DFT results

Calculations on the point defect B_Sn in rhombohedral Ge1 Mg2 O6 Sn1 in #146 (1/4 substitution) with DFT-PBE yield a lattice parameter along the a axis of 5.171 Å, a unit-cell parameter c of 14.16 Å, an average bond length at the dopant site (6 nearest neighbors) of 2.024 Å and a change in cell volume per atom of 1.348 %.